Calculated properties

formula & space group & system & functional & remark & result \\
\hline
trigonal InVHfN & P-3m1 & - & PBEsol & - & density of states within about 0.2 eV of the Fermi level 0.505 states/eV per atom; shear modulus (Hill average) 84.62 GPa; Young's modulus (Hill average) 214.9 GPa; elastic constant C11 262.1 GPa; elastic constant C12 106.3 GPa; elastic constant C13 101.3 GPa \\
tetragonal FeCeGe$_3$ & I4mm & - & rev-vdW-DF2 & doubtful: the average over energy may be far from the value at the Fermi level itself, and can even change the other way & density of states within about 0.2 eV of the Fermi level 1.640 states/eV per atom \\
Zr2TaSiC4 & P3m1 & +3% biaxial strain in the (11-20) plane & PBEsol & - & density of states within about 0.2 eV of the Fermi level 0.400 states/eV per atom; energy relative to the unstrained cell 23.77 meV/atom; mean in-plane stress, positive in tension 8.948 GPa \\
tetragonal InLaY$_2$O & P4/mmm & - & PBEsol & - & density of states within about 0.2 eV of the Fermi level 0.596 states/eV per atom; shear modulus (Hill average) 45.08 GPa; Young's modulus (Hill average) 114.3 GPa; elastic constant C11 141.1 GPa; elastic constant C12 68.61 GPa; elastic constant C13 41.20 GPa \\